crystal & symmetry & method & result \\
\hline
barium bismuth oxide Ba$_3$BiO$_6$ & R-3 & r²SCAN & mean atoms-in-molecules (AIM) charge on Ba 1.59 e; mean atoms-in-molecules (AIM) charge on Bi 2.58 e; mean atoms-in-molecules (AIM) charge on O -1.22 e \\
BaMgSn2 & Pnma & r²SCAN & mean atoms-in-molecules (AIM) charge on Ba 1.23 e; mean atoms-in-molecules (AIM) charge on Mg 1.42 e; mean atoms-in-molecules (AIM) charge on Sn -1.32 e \\
intermetallic ScPdGa$_3$ & Pm-3m & r²SCAN & mean atoms-in-molecules (AIM) charge on Sc 1.47 e; mean atoms-in-molecules (AIM) charge on Pd -0.96 e; mean atoms-in-molecules (AIM) charge on Ga -0.17 e \\
potassium lanthanum bismuth sulfide K$_4$La$_3$BiS$_8$ & R-3m & r2SCAN+rVV10 & mean atoms-in-molecules (AIM) charge on K 0.81 e; mean atoms-in-molecules (AIM) charge on La 1.92 e; mean atoms-in-molecules (AIM) charge on Bi 1.38 e; mean atoms-in-molecules (AIM) charge on S -1.30 e \\
Sr3C3Te & P-6m2 & r²SCAN & mean atoms-in-molecules (AIM) charge on Sr 1.47 e; mean atoms-in-molecules (AIM) charge on C -0.98 e; mean atoms-in-molecules (AIM) charge on Te -1.45 e \\
SrLa2In3 & P4/mmm & r²SCAN & mean atoms-in-molecules (AIM) charge on Sr 1.28 e; mean atoms-in-molecules (AIM) charge on La 1.20 e; mean atoms-in-molecules (AIM) charge on In -1.23 e \\
thallium lead hafnium chloride Tl$_2$PbHfCl$_8$ & P2/m & r2SCAN+rVV10 & mean atoms-in-molecules (AIM) charge on Tl 0.77 e; mean atoms-in-molecules (AIM) charge on Pb 1.36 e; mean atoms-in-molecules (AIM) charge on Hf 2.49 e; mean atoms-in-molecules (AIM) charge on Cl -0.67 e \\
V2Ni9Sn & P4/mmm & r²SCAN & mean atoms-in-molecules (AIM) charge on V 1.15 e; mean atoms-in-molecules (AIM) charge on Ni -0.31 e; mean atoms-in-molecules (AIM) charge on Sn 0.51 e \\
platinum gallium fluoride PtGaF$_6$ & P-1 & r²SCAN & mean atoms-in-molecules (AIM) charge on Pt 1.74 e; mean atoms-in-molecules (AIM) charge on Ga 2.21 e; mean atoms-in-molecules (AIM) charge on F -0.66 e \\
C26H20N2S6 & P-1 & r2SCAN+rVV10 & mean atoms-in-molecules (AIM) charge on C 0.00 e; mean atoms-in-molecules (AIM) charge on H 0.05 e; mean atoms-in-molecules (AIM) charge on N -1.28 e; mean atoms-in-molecules (AIM) charge on S 0.27 e \\
hafnium titanium germanide Hf$_2$Ti$_3$Ge$_4$ & P2$_1$/c & r²SCAN & mean atoms-in-molecules (AIM) charge on Hf 1.40 e; mean atoms-in-molecules (AIM) charge on Ti 1.19 e; mean atoms-in-molecules (AIM) charge on Ge -1.60 e \\
intermetallic La$_3$Rh$_2$Cu$_4$ & C2/m & r²SCAN & mean atoms-in-molecules (AIM) charge on La 1.48 e; mean atoms-in-molecules (AIM) charge on Rh -1.20 e; mean atoms-in-molecules (AIM) charge on Cu -0.51 e \\